First-principles data

K2WBr6 (No. 87); r2SCAN+U+rVV10; rms vibrational amplitude of potassium along a single axis at T = 0 K: 0.076 Å; rms vibrational amplitude of tungsten along a single axis at T = 0 K: 0.037 Å; rms vibrational amplitude of bromine along a single axis at T = 0 K: 0.054 Å
Pt7Cu (No. 225); r²SCAN; rms vibrational amplitude of platinum along a single axis at T = 0 K: 0.029 Å; rms vibrational amplitude of copper along a single axis at T = 0 K: 0.045 Å
LaCu3O4 (No. 223); r²SCAN; rms vibrational amplitude of lanthanum along a single axis at T = 0 K: 0.032 Å; rms vibrational amplitude of copper along a single axis at T = 0 K: 0.042 Å; rms vibrational amplitude of oxygen along a single axis at T = 0 K: 0.059 Å
YScIrO6 (No. 163); r²SCAN; rms vibrational amplitude of yttrium along a single axis at T = 0 K: 0.037 Å; rms vibrational amplitude of scandium along a single axis at T = 0 K: 0.043 Å; rms vibrational amplitude of iridium along a single axis at T = 0 K: 0.027 Å; rms vibrational amplitude of oxygen along a single axis at T = 0 K: 0.056 Å
yttrium dodecaboride (YB12) (No. 225); r²SCAN; rms vibrational amplitude of yttrium along a single axis at T = 0 K: 0.033 Å; rms vibrational amplitude of boron along a single axis at T = 0 K: 0.053 Å
cesium zirconate (Cs2ZrO3) (No. 63); r²SCAN; rms vibrational amplitude of cesium along a single axis at T = 0 K: 0.047 Å; rms vibrational amplitude of zirconium along a single axis at T = 0 K: 0.037 Å; rms vibrational amplitude of oxygen along a single axis at T = 0 K: 0.069 Å
Ti2Pt2GaSb (No. 122); r²SCAN; rms vibrational amplitude of titanium along a single axis at T = 0 K: 0.040 Å; rms vibrational amplitude of platinum along a single axis at T = 0 K: 0.029 Å; rms vibrational amplitude of gallium along a single axis at T = 0 K: 0.040 Å; rms vibrational amplitude of antimony along a single axis at T = 0 K: 0.032 Å
SrNiGe2 (No. 63); r²SCAN; rms vibrational amplitude of strontium along a single axis at T = 0 K: 0.041 Å; rms vibrational amplitude of nickel along a single axis at T = 0 K: 0.045 Å; rms vibrational amplitude of germanium along a single axis at T = 0 K: 0.043 Å
Y4N2S3 (No. 12); r²SCAN; rms vibrational amplitude of yttrium along a single axis at T = 0 K: 0.037 Å; rms vibrational amplitude of nitrogen along a single axis at T = 0 K: 0.055 Å; rms vibrational amplitude of sulfur along a single axis at T = 0 K: 0.051 Å
Ba2MgZrSe5 (No. 36); r2SCAN+rVV10; rms vibrational amplitude of barium along a single axis at T = 0 K: 0.041 Å; rms vibrational amplitude of magnesium along a single axis at T = 0 K: 0.062 Å; rms vibrational amplitude of zirconium along a single axis at T = 0 K: 0.043 Å; rms vibrational amplitude of selenium along a single axis at T = 0 K: 0.044 Å
DyNi4Cd (No. 216); r²SCAN; rms vibrational amplitude of dysprosium along a single axis at T = 0 K: 0.032 Å; rms vibrational amplitude of nickel along a single axis at T = 0 K: 0.042 Å; rms vibrational amplitude of cadmium along a single axis at T = 0 K: 0.037 Å
ordered Sr0.8Ca0.2S (No. 139); r2SCAN+rVV10; rms vibrational amplitude of strontium along a single axis at T = 0 K: 0.041 Å; rms vibrational amplitude of calcium along a single axis at T = 0 K: 0.054 Å; rms vibrational amplitude of sulfur along a single axis at T = 0 K: 0.053 Å
double perovskite NaCa2IO6; r²SCAN; rms vibrational amplitude of sodium along a single axis at T = 0 K: 0.059 Å; rms vibrational amplitude of calcium along a single axis at T = 0 K: 0.049 Å; rms vibrational amplitude of iodine along a single axis at T = 0 K: 0.029 Å; rms vibrational amplitude of oxygen along a single axis at T = 0 K: 0.058 Å
BiCu3Se4 (No. 31); r²SCAN; rms vibrational amplitude of bismuth along a single axis at T = 0 K: 0.040 Å; rms vibrational amplitude of copper along a single axis at T = 0 K: 0.053 Å; rms vibrational amplitude of selenium along a single axis at T = 0 K: 0.048 Å
YAgTeSe (No. 4); r2SCAN+rVV10; rms vibrational amplitude of silver along a single axis at T = 0 K: 0.053 Å; rms vibrational amplitude of yttrium along a single axis at T = 0 K: 0.043 Å; rms vibrational amplitude of tellurium along a single axis at T = 0 K: 0.040 Å; rms vibrational amplitude of selenium along a single axis at T = 0 K: 0.045 Å
Mg6FeO8 (No. 225); r2SCAN+U; rms vibrational amplitude of magnesium along a single axis at T = 0 K: 0.048 Å; rms vibrational amplitude of iron along a single axis at T = 0 K: 0.033 Å; rms vibrational amplitude of oxygen along a single axis at T = 0 K: 0.050 Å
LiRhS4 (No. 14); r²SCAN; rms vibrational amplitude of lithium along a single axis at T = 0 K: 0.087 Å; rms vibrational amplitude of rhodium along a single axis at T = 0 K: 0.032 Å; rms vibrational amplitude of sulfur along a single axis at T = 0 K: 0.047 Å
BaCaFeN2 (No. 12); r²SCAN; rms vibrational amplitude of barium along a single axis at T = 0 K: 0.038 Å; rms vibrational amplitude of calcium along a single axis at T = 0 K: 0.050 Å; rms vibrational amplitude of iron along a single axis at T = 0 K: 0.043 Å; rms vibrational amplitude of nitrogen along a single axis at T = 0 K: 0.062 Å
MgFeO3 (R-3); r2SCAN+U; rms vibrational amplitude of magnesium along a single axis at T = 0 K: 0.050 Å; rms vibrational amplitude of iron along a single axis at T = 0 K: 0.036 Å; rms vibrational amplitude of oxygen along a single axis at T = 0 K: 0.054 Å
Cu2IrO5 (No. 15); r²SCAN; rms vibrational amplitude of copper along a single axis at T = 0 K: 0.039 Å; rms vibrational amplitude of iridium along a single axis at T = 0 K: 0.026 Å; rms vibrational amplitude of oxygen along a single axis at T = 0 K: 0.054 Å
AuAlTe (C2/m); r2SCAN+rVV10; rms vibrational amplitude of gold along a single axis at T = 0 K: 0.037 Å; rms vibrational amplitude of aluminum along a single axis at T = 0 K: 0.053 Å; rms vibrational amplitude of tellurium along a single axis at T = 0 K: 0.040 Å
Hf5ZnSb3 (No. 193); r²SCAN; rms vibrational amplitude of hafnium along a single axis at T = 0 K: 0.031 Å; rms vibrational amplitude of zinc along a single axis at T = 0 K: 0.040 Å; rms vibrational amplitude of antimony along a single axis at T = 0 K: 0.033 Å
YPt2In (No. 194); r²SCAN; rms vibrational amplitude of yttrium along a single axis at T = 0 K: 0.039 Å; rms vibrational amplitude of platinum along a single axis at T = 0 K: 0.033 Å; rms vibrational amplitude of indium along a single axis at T = 0 K: 0.037 Å
lautite (CuAsS) (Pnma); r²SCAN; rms vibrational amplitude of copper along a single axis at T = 0 K: 0.051 Å; rms vibrational amplitude of arsenic along a single axis at T = 0 K: 0.042 Å; rms vibrational amplitude of sulfur along a single axis at T = 0 K: 0.050 Å